First-principles data

VAlSrO5 in C2/c, neutral antisite vanadium on the Sr sublattice, 32-atom supercell, elemental reference states by r2SCAN+D3(BJ) -> ΔEf 3.7 eV
TaMn4Al3 in P4/mmm by MACE-MPA-0 (machine-learned potential) -> bulk modulus B 137 GPa
Ni4IrSc5(110) surface in P4/mmm, film 8.8 angstroms in thickness by DFT-HSE06 -> D(E) averaged from about 0.2 eV below to about 0.2 eV above EF 0.405 states/eV per atom
Rh4Co5 in I4/mmm, (100) surface, 7.7 Å film by HISS (remark: doubtful: the run may have ended in a false, metastable or unconverged electronic or spin state) -> D(E) averaged from about 0.2 eV below to about 0.2 eV above EF 0.244 states/eV per atom, DOS spin polarization near EF -30.82 %, largest on-site spin moment 2.390 μ_B
Al4Mn3 in I4/mmm, neutral V_Mn center (8-fold site), 35-atom supercell, Al-rich conditions by DFT-PBEsol -> ΔEf 0.4 eV
Zn2CdS2Se in R3m, neutral V_Se center, 24-atom supercell, elemental reference states by DFT-HSE06 (remark: doubtful: it includes the strain energy of another functional's geometry) -> ΔEf 1.8 eV
Hf2Zr3C2N3 in R3m, F substituting for C (next to 3 Hf and 3 Zr), 1 in 8 by r2SCAN+SOC -> D(E) averaged from about 0.4 eV below to about 0.4 eV above EF 0.276 states/eV per atom
PdRh2(100) surface in I4/mmm, film 6.7 angstroms in thickness by DFT-PBEsol -> D(E) averaged from about 0.2 eV below to about 0.2 eV above EF 2.050 states/eV per atom
CaSn2S3 in I4/mmm, (110) surface, 5.7 Å film by optB88-vdW -> E_vac − E_CBM 2.7 eV
Zn6Pt5Rh in P2/m, neutral V_Pt center (next to 4 Pt and 8 Zn), 24-atom supercell, elemental reference states by DFT-PBEsol -> ΔEf 1.4 eV
Cu4Lu3YC4 in I-42m by LDA+SOC (remark: doubtful: it includes the strain energy of another functional's geometry) -> E_f -0.2 eV atom⁻¹
cubic CaSiO3 perovskite by DFT (LDA) -> bulk modulus B 250 GPa; vs expt.: bulk modulus = 232 GPa (perovskite, X-ray diffraction compression)